harmonic transition-state theory on rev-vdW-DF2 gives the reaction HI* → H* + I* on Rh(111) precovered with 1.9 acac per nm² (1.57 nm² cell, acac: acetylacetonate) (remark: this method missed its lab check on clean surfaces' barriers; the saddle is mainly another motion than the bond's breaking) a decadic logarithm of the forward rate coefficient in s⁻¹ at 200 °C of 12.4, a decadic logarithm of the forward rate coefficient in s⁻¹ at 300 °C of 12.5, a decadic logarithm of the forward rate coefficient in s⁻¹ at 400 °C of 12.6 and a log10(k_rev/s⁻¹) at 300 °C, per site at unit coverages of -3.8.
r²SCAN+rVV10 predicts that the reaction O-H* + (O)2GaMe* → (O)3Ga* + CH4 (later ligand exchange; following O-H* + GaMe3 → O-GaMe2* + CH4 and then O-H* + O-GaMe2* → (O)2GaMe* + CH4; the grafted Ga is bonded to three O of the surface) on hydroxylated monoclinic-phase HfO2(001) at 7.6 bridging OH per nm² (1.06 nm² surface cell) has a vacuum-referenced highest occupied level of the unreacted slab of -6.87 eV, a position of the initial slab's lowest empty electronic state relative to E_vac of -2.16 eV and a change in the supercell dipole moment along the outward surface normal from the pre-reaction surface to the TS of 0.04 e Å.
r²SCAN+rVV10 predicts that the reaction O-H* + InMe3 → O-InMe2* + CH4 (first ligand exchange) on Si(111), with one OH on each top Si atom (1.15 nm² surface cell) has a ΔE_ZPE for the forward barrier from the adsorbed state of -0.10 eV, a zero-point energy correction to the transition-state energy relative to the separated reactants of -0.03 eV, a ΔZPE_ads (pre-reaction state) of 0.06 eV and a zero-point vibrational energy (ZPVE) correction to the energy of reaction, from separated reactants to separated products of 0.06 eV.
r²SCAN predicts that the Ca-S pair (Ca_Ga–S_N) in GaN (q = 0) (remark: such values missed their lab check) has a mean initial-state N 1s binding energy shift of 3 atoms at 2.6 Å from the defect centre, relative to the pristine crystal of -1.14 eV, a N 1s XPS binding energy shift from the pristine host (initial-state approximation, one atom 3.8 Å away from the defect center) of 0.30 eV and a mean initial-state N 1s binding energy shift of 3 atoms at 4.3 Å from the defect centre, relative to the pristine crystal of 0.13 eV.
HSE06 gives O_i near the SiO2/4H-SiC(11-20) interface (d = 3.5 Å into a-SiO2 (interface 1), coordination 1 O + 1 Si for charge +1 and 2 Si for charge -2) (remark: one site in one model; this method missed its lab check) an isotropic HFCC (17O) of the atom with the largest spin population, charge state +1 of -48.5 MHz.
HSE06 predicts that the Si-Ti pair (Si_Al–Ti_Al) in AlN (charge 0, spin 1, about C1 symmetry, nucleus: Al with 4 N at 1.83 to 1.91 Å, 3.14 Å from the atom with the most spin) has a quadrupole coupling constant C_Q(²⁷Al) of -4.07 MHz, a quadrupole asymmetry parameter of 0.69, a spin-up minus spin-down electron count in the atom's Voronoi cell of 0.006 electrons, a local s-channel spin population (PAW-sphere projection) of 0.002 electrons and a l = 1 component of the spin population in the atom's PAW sphere of 0.002 electrons.
HSE06 predicts that interstitial B in BN in F-43m (net spin 0 μB at charge +1 and 1 μB at charge 0, in a metastable form at charge 0) (remark: such values missed their lab check) has a full width at half maximum of the emission band at 0 K for electron capture at charge +1 of 0.46 eV and a FWHM at 0 K of the luminescence from hole capture by a centre of charge 0 of 0.70 eV.
HSE06 predicts that the Ge-Na pair (Ge_Si–Na_i) in α-quartz SiO2 in No. 154 (charge 0, spin 1/2, about C1 symmetry, nucleus: Na with 6 O at 2.19 to 2.41 Å, part of the defect, 2.76 Å from the atom with the most spin) (remark: this charge is never the stable one; the isotropic part lacks core polarization) has a ²³Na isotropic hyperfine coupling constant of 1.91 MHz and a ²³Na dipolar hyperfine coupling T (A∥ = a_iso + 2T) of 0.43 MHz.
r²SCAN+rVV10 gives the reaction CH3* + H* → CH4(g) (recombinative desorption) at two top atoms that face each other across a trough (In-CH3 and As-H) on otherwise adsorbate-free InAs(110) surface (surface cell area 1.57 nm²) (remark: this method missed its lab check on barriers) an activation barrier of 0.90 eV and an E_a,rev (from adsorbed products) of 1.90 eV.
r²SCAN gives a Ga atom (bonded to 4 O; 3.49 Å from the defect) at an O vacancy holding two H (charge 0; as two H on metals; the missing O was bonded to 1 In, 1 Ga and 1 Zn; nearest metals Ga at 1.7 Å, Zn at 2.0 Å, In at 2.6 Å, Zn at 3.0 Å and In at 3.6 Å) in low-density a-InGaZnO4 model with ρ = 5.24 g·cm⁻³ (remark: such values missed their lab check; a learned potential made the glass; includes a lasting rearrangement of the glass) a NQCC C_Q for Ga-71 of 6.6 MHz and a η (EFG) of 0.43.
r²SCAN-D4/SMD//B3LYP-D4 with no outer waters gives the aqueous conversion of [Sb(C2H3O2)2(OH)(H2O)] (seesaw, singlet, ligand bound by 2 carboxyl O) to [Sb(C2H3O2)2(OH)] (seesaw, singlet, ligand bound by 3 carboxyl O) (balanced by liquid water; ligand, in any protonation state: acetate) (remark: not checked against measurements) a change in standard Gibbs free energy at 25 °C of -14.9 kJ mol⁻¹.
RPBE//rev-vdW-DF2 predicts that the bond scission step Ni(CH2CHCH2)2* → Ni(CH2CHCH2)(CH2CHCH)* + H* on the Ni/Si-terminated (111) facet of NiSi at an initial coverage of 5.2 I* per nm² (1.16 nm² surface supercell) (remark: the layer rearranges into a higher form than its reference, and a lower one may exist) has a transition-state energy referenced to the vapor-phase reactant of 2.90 eV and a difference in gas-referenced transition-state energy between the covered and clean surfaces (covered − clean) of 3.43 eV.
r²SCAN ΔSCF on r²SCAN+rVV10 geometries gives a C atom (in CO; bonded to O, and to 4 W of the surface) of the adsorbed product of the step W(CO)5* → W(CO)4* + CO* (earlier: W(CO)6 dissociates at its bond to CO) on pristine tungsten (110) substrate (θ = 0.88 nm⁻²) (remark: its lab check passed, but had no case like this; the product may have lower forms) a C 1s binding energy (referenced to the Fermi level, calibrated to one measured line) of 284.70 eV.
r²SCAN molecular dynamics predicts that the recoil ejection of O from the surface of fluorinated wurtzite ZnO(0001), with 5.6 bridging F per nm² (8.959 eV O recoil perpendicular to and away from the surface, site 1.69 Å below the outermost atom, 4 O–Zn surface bonds, cell area 1.08 nm², 0 K, one run) has a force on oxygen directed back towards the surface at 5.26 fs of 1.94 eV/Å, a force on oxygen directed back towards the surface at 10.82 fs of 2.87 eV/Å, a force on oxygen directed back towards the surface at 15.9 fs of 4.00 eV/Å, a force on oxygen directed back towards the surface at 23.02 fs of 3.75 eV/Å, a force on oxygen directed back towards the surface at 32.09 fs of 2.48 eV/Å and a force on oxygen directed back towards the surface at 43.14 fs of 1.17 eV/Å.
r²SCAN+rVV10 on rescaled r²SCAN geometries gives a Cl interstitial (Cl_i) in tetragonal IrO2 in No. 136 (preferred site, Cl chemical potential from Cl2(g)) (remark: not checked against measurements) an energy of solution ΔE_sol (ZPE not included) of 5.99 eV and a heat of solution with the ZPE correction calculated in r2SCAN of 6.04 eV.
rev-vdW-DF2//r²SCAN+rVV10 predicts that the etch step (*GeI)(*Si)2SiI → (*Si)2SiI2 + *Ge (I moving from its neighbour; once the site has reacted with 1 I2) on clean Si0.5Ge0.5(100)-p(2×2) with buckled dimers (1.22 nm² supercell) (remark: not checked against measurements; one random arrangement of the alloy; other bonds change too) has a reaction energy (to the product, at the best site found) of 2.43 eV.